formula & space group & method & remark & mixing energy relative to AlGaZnO$_{4}$ and AlGaMgO$_{4}$ in the Imma structure [meV per atom] \\
\hline
Al2Ga2MgZnO8 & Imm2 & PBE & doubtful: it includes the strain energy of another functional's geometry & -1.686 \\